First-principles data

formula  symmetry  case  method  remark  result
Fe2 Ge1 N1 Na1 (112)  Cmcm, #63  -  DFT (r2SCAN)  -  specific surface energy 1.0 J/m^2
MgPtO3  R3c  (0001) surface  DFT (r2SCAN)  may be polar  specific surface energy 2.1 J/m^2
Cu2 Li1  Fd-3m, #227  -  DFT (r2SCAN)  -  E_f 0.0 eV per atom
Ag2 Ge1 S2 Te1  Cmc21, #36  -  DFT (r2SCAN)  -  shear modulus 14 GPa; Young's modulus (Y) 40 GPa
Ca2 Cu1 In3  Cm, #8  -  DFT (r2SCAN)  -  D_calc 5.48 g/cc; energy above the lowest-energy combination of other phases 38 meV atom⁻¹; cohesive energy of the solid 3.00 eV per atom; DOS at the Fermi level 0.41 per eV per atom
B1 Rb1 S2  R-3c, #167  -  hybrid DFT (HSE06)  -  calculated smallest direct band-gap energy E_g,dir 3.86 eV
Mn1 O6 Ti2 Zn1  R3, #146  -  G₀W₀@HSE06  -  smallest same-spin direct gap from G0W0 on top of HSE06 4.11 eV; energy separation between spin-up and spin-down conduction band minima from one-shot GW on HSE06 0.00 eV; G0W0 quasiparticle band gap with an HSE06 starting point 4.11 eV; valence band edge spin splitting (HSE06+G0W0) 0.00 eV
In2 Pb1 Y1  P4/mmm, #123  -  DFT (r2SCAN)  -  bulk modulus B 58 GPa